At the PBEsol+SOC level, BaSe3Y2 [P-3m1, No. 164] shows a theoretical bandgap energy of 0.00 eV.